Calculated properties

Q: What does DD-r²SCANH with spin-orbit coupling give for NaTlTeO₃ in P3₁?
A: The calculated band-gap energy is 3.5 eV.

Task: estimate the HSE06 result for Zn₁₂Sb₂S₁₅ in Cm.
Answer: calculated band-gap energy 2.3 eV

Task: estimate the HSE06 result for O3-NaCoO₂.
Answer: calculated band-gap energy 4.1 eV

As measured, LaPO4 (P21/c) has a band gap of 8.7 eV.
Q: What does r²SCAN give for LaPO₄ in I4̄2m?
A: The calculated band-gap energy is 5.1 eV.

Task: estimate the HSE06 result for InBr₃ in R3̄c.
Answer: calculated band-gap energy 2.1 eV

Q: What does HSE06 give for LiInGeTe₄ in Pc?
A: The calculated band-gap energy is 1.4 eV.

Task: estimate the r²SCAN result for Cs₂TaSbO₆ in P2₁/m.
Answer: calculated band-gap energy 3.2 eV

Task: estimate the r²SCAN+D4 result for Cd₃Te₃O₈Cl₂ in P2₁2₁2.
Answer: calculated band-gap energy 2.6 eV